Calculated properties

formula; space group; functional; result
cubic InNi4Sb12; Im-3; DFT (r2SCAN); formation energy -0.10 eV/atom
Y2SiSe; I41/amd; r²SCAN+rVV10; mass that the first step takes up as O2 2.8 %